| compound | symmetry | system | lab value | theory | remark | result |
|---|---|---|---|---|---|---|
| Cd3PbSeTe3 | #160 | - | - | PET-OMAD-S (machine-learned potential) | - | mean atomic volume 35 A^3/atom |
| MnFe8Pt3Pd4 | P4mm | on the lattice of MnFe8Co3Pd4 | - | MACE-MPA-0 (machine-learned potential) | - | G_VRH 89.30 GPa; E_Hill 237.0 GPa; single-crystal elastic constant C11 312.1 GPa; single-crystal elastic constant C12 136.1 GPa; single-crystal elastic constant C13 218.9 GPa; single-crystal elastic constant C33 319.2 GPa |
| Ti4CN3 | #65 | -0.8% uniaxial strain along [010] | - | GGA-PBEsol | - | mean density of states in a window of roughly ±0.2 eV centred on E_F 0.358 states/eV per atom; E(ε) − E(0) 1.166 meV/atom; stress along the uniaxial loading direction (positive for tension) -4.595 GPa |
| Ti2CrSiC4 | #156 | - | - | PET-OMat-S (machine-learned potential) | - | E_form 0.0 eV atom⁻¹ |
| Pb3S2Te | Immm | - | - | r²SCAN | - | E_form -0.6 eV atom⁻¹ |
| Zr2B3 | #63 | +2% uniaxial strain along [001], other dimensions held | - | r²SCAN | - | average distance from each atom to its closest neighbor 2.130 Å; shortest center-to-vertex distance in the B coordination polyhedron 1.837 Å; longest B bond length in the first coordination shell 1.883 Å |
| BiYK2S4 | #10 | - | - | r²SCAN | - | calculated electronic band gap 2.5 eV |
| PtNb2S4Se2 | C2/m | -1.2% biaxial strain in the (010) plane | - | rVV10 | - | mean atomic volume 20 A^3/atom |
| Cr4Ta5 | #139 | - | - | r²SCAN-L | - | mean density of states in a window of roughly ±0.2 eV centred on E_F 0.871 states/eV per atom |
| KBiSeTe | R3m | - | - | PET-MAD-S 1.6 (machine-learned potential) | - | mean atomic volume 34 A^3/atom |
| In4AuNi | #123 | - | - | SCAN | - | mean density of states in a window of roughly ±0.2 eV centred on E_F 0.353 states/eV per atom |
| ordered Mg0.25Zn0.75S0.25Te0.75 | #160 | - | - | LDA | - | mean atomic volume 27 A^3/atom |
| Zn3Sb2 | P-3m1 | - | - | HSE06 | - | mean density of states in a window of roughly ±0.2 eV centred on E_F 0.219 states/eV per atom |
| In5Ga3Te4Se4 | P3m1 | at 4 GPa | - | OFR2 | - | calculated smallest direct gap 0.274 eV |
| ordered Cd0.125Zn0.875Te | #156 | - | - | r²SCAN | - | E_form -0.6 eV atom⁻¹ |
| CdAs2 | I4122 | -0.8% biaxial strain in the (100) plane | unstrained CdAs2 (I4122): electron mass 0.2 m_e | r²SCAN | - | m_e* 0.11 m0 |
| TaV4C5 | #87 | - | - | HSE06 | - | mean density of states in a window of roughly ±0.2 eV centred on E_F 0.415 states/eV per atom |
| ordered Sc0.25In0.25Al0.5N | #123 | - | - | r²SCAN | - | calculated smallest direct gap 2.805 eV |
| Cs3PSeS2 | #8 | Cm order with 67% unlike pairs | - | r²SCAN | - | mean atomic volume 36 A^3/atom |
| Mo3Ge | P63/mmc | - | Mo3Ge (cubic, Pm-3n): density 9.7 g/cm³ | r²SCAN | - | density 9.818 g/cm³; average distance from each atom to its closest neighbor 2.710 Å; lattice constant a 5.499 Å; c-axis length 4.656 Å; Mo-site bond length averaged over the 12 nearest neighbours 2.781 Å |
| Cd2Pb3S3Te2 | #160 | - | - | WC | doubtful: it includes the strain energy of another functional's geometry | E_form -0.5 eV atom⁻¹ |
| Mo3PtNi2 | Cmmm | - | - | SevenNet-0 (machine-learned potential) | doubtful: it relaxed to a cell whose proportions differ from the given one's by over 8% | E_form -0.2 eV atom⁻¹ |
| CdPb5Se3Te3 | #156 | -4.5% biaxial strain in the (11-20) plane | - | GFN1-xTB (tight binding) | - | mean atomic volume 27 A^3/atom |
| ordered Cd0.75Mg0.25S0.5Te0.5 | #25 | - | - | GGA-PBEsol | without LO-TO splitting | ω_max(Γ) 320 cm⁻¹ |